Simulation summary

| compound | symmetry | case | method | remark | A(⁹¹Zr) principal value (smallest in magnitude) [MHz] | ⁹¹Zr hyperfine interaction tensor eigenvalue of second-largest magnitude [MHz] | ⁹¹Zr hyperfine interaction tensor eigenvalue of greatest magnitude [MHz] |
|---|---|---|---|---|---|---|---|
| monoclinic HfO₂ | P2₁/c, No. 14 | C substituting for O paired with Zr substituting for Hf, charge -1, spin 1/2, on the O site with 4 Hf at a mean 2.20 Å, about C1 symmetry, nucleus: Zr with 6 O at 2.06 to 2.30 Å and 1 C at 2.18 Å, part of the defect, 2.18 Å from the atom with the most spin | hybrid DFT (HSE06) | this charge is never the stable one; the isotropic part is numerically unsure by about 3 MHz; the isotropic part lacks core polarization | -34.3 | -37.4 | -61.1 |